{"compound": "Ta₄NiAl", "space_group": "P4/mcc, #124", "system": "tin atom occupying an aluminum lattice site, 1 in every 4 substituted", "method": "DFT-PBEsol", "ΔE_sub [eV]": 0.66}